## Sr5CaAg4In2 (C2/m)
PET-OMat-S (machine-learned potential) results
remark: without LO-TO splitting
highest optical phonon frequency at Γ: 158 1/cm

## orthorhombic Sr2GeO4 (Ama2), ε_biax = -2% in the (010) plane
r2SCAN meta-GGA results
remark: without LO-TO splitting
highest optical phonon frequency at Γ: 766 1/cm

## trigonal NaMgAuF6 (P312)
vdW-DF-C09 results
remark: doubtful: the cells may be in different spin or electronic states, so their differences needn't come from the stated change; without LO-TO splitting
highest optical phonon frequency at Γ: 433 1/cm

## triclinic AgGaGeSeS3 (P1)
PET-OMat-S+D3(BJ) (machine-learned potential) results
remark: without LO-TO splitting
highest optical phonon frequency at Γ: 371 1/cm